Simulation summary

Calculations on wurtzite cadmium(II) selenide with hybrid DFT (HSE06) yield a theoretical minimum direct energy gap of 1.635 eV. In the lab, it shows a band gap of 1.7 eV (hexagonal). Calculations on Cd3 Mg1 S2 Se2 in R3m, No. 160 with DFT (r2SCAN) yield a cell volume per atom of 21.0 A^3/atom. With BEEF-vdW, we obtain for cadmium diphosphide in P63/mmc, No. 194 a density of states within about 0.2 eV of the Fermi energy of 0.161 states/eV per atom. Calculations on Ba2 La1 Nb1 O6 in I4/m, No. 87 (uniaxial [100] strain of +1.6%, laterally clamped) with PET-OMAD-S (machine-learned potential) (remark: without LO-TO splitting) yield a highest optical phonon frequency at Γ of 726 cm^-1. With DFT (r2SCAN), we obtain for Al3 Rh1 S6 in R-3, No. 148 a lowest Γ-point phonon frequency excluding acoustic modes (imaginary reported as negative) of 155.4 cm^-1, a direction-averaged optical dielectric constant of 9.593 and a directionally averaged long-wavelength refractive index of 3.097. With HISS, we obtain for O3 Pb1 Zn1 in R-3, No. 148 a theoretical minimum direct energy gap of 2.174 eV. With PET-OMAD-S (machine-learned potential), we obtain for In1 Pd3 in Pmm2, No. 25 a lowest Γ-point phonon frequency excluding acoustic modes (imaginary reported as negative) of 66.63 cm^-1. With SCAN+rVV10, we obtain for Fe1 Ti3 in Immm, No. 71 a cell volume per atom of 14.7 A^3/atom.